DFT results

NaNiAs (space group P4/nmm) | r2SCAN+rVV10 | total magnetic moment per atom 0.00 μB/atom
rhombohedral Ba<sub>2</sub>PtI<sub>2</sub> (space group R-3m) | r2SCAN+rVV10 | total magnetic moment per atom 0.00 μB/atom
LiCr4MoS8 (space group P2/m) | r²SCAN | total magnetic moment per atom 0.00 μB/atom
tetragonal Cs<sub>4</sub>PdPb<sub>4</sub> (space group P4<sub>2</sub>/n) | r²SCAN | total magnetic moment per atom 0.00 μB/atom
HfTaBe2B2 (space group P63/mmc) | r²SCAN | total magnetic moment per atom 0.00 μB/atom
Li7VN4 (space group P42/nmc) | r²SCAN | total magnetic moment per atom 0.00 μB/atom
orthorhombic Na<sub>2</sub>CdSe<sub>2</sub> (space group Ibam) | PBEsol | total magnetic moment per atom 0.00 μB/atom
VCl2 (space group C2/c) | r2SCAN+U | total magnetic moment per atom 0.00 μB/atom
monoclinic LiLuI<sub>4</sub> (space group P2/c) | r2SCAN+rVV10 | total magnetic moment per atom 0.00 μB/atom
orthorhombic CdMn<sub>2</sub>O<sub>3</sub> (space group Imm2) | r2SCAN+U | total magnetic moment per atom 0.00 μB/atom
monoclinic ScTi<sub>4</sub>Al<sub>8</sub> (space group C2/m) | r²SCAN | total magnetic moment per atom 0.00 μB/atom
rhombohedral Sr<sub>3</sub>BiO<sub>3</sub>Br<sub>3</sub> (space group R3m) | HSEsol | total magnetic moment per atom 0.00 μB/atom
orthorhombic CdMnTe<sub>2</sub> (space group Pmc2<sub>1</sub>) | r2SCAN+rVV10 | total magnetic moment per atom 0.00 μB/atom
monoclinic NaCr<sub>3</sub>O<sub>8</sub> (space group C2/m) | PBE | total magnetic moment per atom 0.00 μB/atom
AgI (space group F-43m) | PBE | total magnetic moment per atom 0.00 μB/atom
cubic Fe<sub>2</sub>CoPd (space group Fm-3m) | PBE | total magnetic moment per atom 2.00 μB/atom
orthorhombic La<sub>2</sub>LuCl<sub>9</sub> (space group Cmcm) | HSE06 | total magnetic moment per atom 0.00 μB/atom
monoclinic Hf<sub>4</sub>Co<sub>2</sub>Cd<sub>2</sub>In<sub>3</sub> (space group P2/m) | r²SCAN | total magnetic moment per atom 0.00 μB/atom
cubic TiMnSb (space group F-43m) | r²SCAN | total magnetic moment per atom 0.59 μB/atom
cubic MgZrCo<sub>4</sub> (space group F-43m) | PBE | total magnetic moment per atom 0.60 μB/atom
monoclinic Co<sub>2</sub>MnFe<sub>2</sub>TiO<sub>8</sub> (space group C2/m) | r2SCAN+U | total magnetic moment per atom 0.07 μB/atom
rhombohedral Dy<sub>2</sub>SiTe (space group R3m) | PBEsol (remark: 4f moments left out) | total magnetic moment per atom 0.00 μB/atom
rhombohedral EuZnGaO<sub>4</sub> (space group R3m) | r²SCAN (remark: the magnetic order is undecided) | total magnetic moment per atom 0.86 μB/atom
monoclinic KCuF<sub>5</sub> (space group P2<sub>1</sub>) | r²SCAN | total magnetic moment per atom 0.00 μB/atom